Simulation summary

[DFT (PBE)] MnZnTe2, (10-10) film, about 11 Å thick: lattice constant a = 4.118 Å, lattice constant b = 6.622 Å, mean distance to the nearest neighbour = 2.834 Å, height between the outermost atoms = 9.682 Å
[PET-MAD-S 1.6 (machine-learned potential)] WN (tungsten mononitride) in P6₃mc, hexagonal, (101̄0) surface plane, 5.1 Å slab: surface energy = 0.66 J/m2